Task: estimate the DFT (r2SCAN) result for CuZnP (F-43m, No. 216).
Answer: formation energy -0.14 eV/atom

Q: What does r2SCAN+rVV10 give for AgBi$_{2}$O$_{2}$I$_{3}$ (I4/mmm, No. 139)?
A: The formation energy is -0.86 eV/atom.

Q: What does DFT (r2SCAN) give for CaNiGeN (P4/nmm, No. 129)?
A: The formation energy is -0.74 eV/atom.

Task: estimate the DFT (r2SCAN) result for CaGa$_{2}$S$_{4}$ (Cccm, No. 66).
Answer: formation energy -1.30 eV/atom

Q: What does DFT (r2SCAN) give for Ba$_{2}$YAgO$_{5}$ (P4/mmm, No. 123)?
A: The formation energy is -2.46 eV/atom.

Task: estimate the DFT (r2SCAN) result for Ca(BH$_{4}$)$_{2}$ (P4$_{2}$/m, No. 84).
Answer: formation energy -0.40 eV/atom

Task: estimate the DFT (r2SCAN) result for Zr$_{5}$NiSb$_{3}$ (P6$_{3}$/mcm, No. 193).
Answer: formation energy -0.80 eV/atom

Q: What does DFT (r2SCAN) give for Cu$_{2}$Ga$_{2}$Te$_{3}$Se (C2, No. 5)?
A: The formation energy is -0.39 eV/atom.

Q: What does DFT (PBEsol) give for Li$_{2}$WO$_{4}$ (P-1, No. 2)?
A: The formation energy is -2.25 eV/atom.
In the lab, Li2WO4 (hexagonal, R-3) shows a formation enthalpy of -1603.7 kJ/mol (298 K).

Task: estimate the r2SCAN+rVV10 result for KBa$_{3}$SnSb (Pmc2$_{1}$, No. 26).
Answer: formation energy -0.87 eV/atom

Task: estimate the r2SCAN+rVV10 result for KNaBe$_{2}$F$_{6}$ (P-1, No. 2).
Answer: formation energy -3.36 eV/atom

Q: What does r2SCAN+rVV10 give for BaHo2S4 (Pnma)?
A: The formation energy is -2.52 eV/atom.

Task: estimate the DFT (r2SCAN) result for CsLiPb$_{2}$Te$_{3}$ (R3m, No. 160).
Answer: formation energy -0.81 eV/atom

Q: What does DFT (r2SCAN) give for SrAl$_{2}$P$_{2}$ (P6$_{3}$/mmc, No. 194)?
A: The formation energy is -0.86 eV/atom.

Task: estimate the DFT (r2SCAN) result for half-Heusler TiRhSb.
Answer: formation energy -0.94 eV/atom

Task: estimate the DFT (r2SCAN) result for CaCd$_{2}$TeO$_{6}$ (P2$_{1}$/c, No. 14).
Answer: formation energy -1.75 eV/atom

Q: What does r2SCAN+rVV10 give for ThSbTe (I4/mmm, No. 139)?
A: The formation energy is -1.21 eV/atom.

Q: What does DFT (r2SCAN) give for CaPtGa2 (Cmcm)?
A: The formation energy is -0.85 eV/atom.

Q: What does DFT (r2SCAN) give for SrHg$_{3}$Bi (P1, No. 1)?
A: The formation energy is -0.38 eV/atom.

Q: What does DFT (r2SCAN) give for MgCdF4 (Cmc21)?
A: The formation energy is -3.09 eV/atom.

Q: What does DFT (r2SCAN) give for CaRe$_{2}$O$_{8}$ (P-3m1, No. 164) (spin polarization neglected)?
A: The formation energy is -2.16 eV/atom.

Task: estimate the r2SCAN+rVV10 result for Ca(OH)I (P63mc).
Answer: formation energy -2.00 eV/atom

Task: estimate the DFT (r2SCAN) result for MgPdSn (Pnma, No. 62).
Answer: formation energy -0.52 eV/atom

Q: What does DFT (PBEsol) give for LuAuGe (P6$_{3}$mc, No. 186)?
A: The formation energy is -0.81 eV/atom.

Q: What does DFT (r2SCAN) give for Ti$_{4}$CuGe (I422, No. 97)?
A: The formation energy is -0.31 eV/atom.

Task: estimate the r2SCAN+rVV10 result for Mg9Se8I2 (P-3m1).
Answer: formation energy -1.41 eV/atom

Task: estimate the DFT (r2SCAN) result for YAuGe (P6$_{3}$mc, No. 186).
Answer: formation energy -0.92 eV/atom

Q: What does r2SCAN+rVV10 give for CaMnCdP2 (P21/m)?
A: The formation energy is -0.84 eV/atom.

Task: estimate the DFT (r2SCAN) result for NaCu5S3 (P6322).
Answer: formation energy -0.45 eV/atom

Q: What does r2SCAN+rVV10 give for Nb$_{2}$B$_{2}$C (R-3m, No. 166)?
A: The formation energy is -0.72 eV/atom.

Task: estimate the DFT (r2SCAN) result for V$_{2}$CN (P6$_{3}$/mmc, No. 194).
Answer: formation energy -0.91 eV/atom

Q: What does DFT (r2SCAN) give for Mo$_{2}$CuBe$_{3}$ (P6$_{3}$/mmc, No. 194)?
A: The formation energy is -0.24 eV/atom.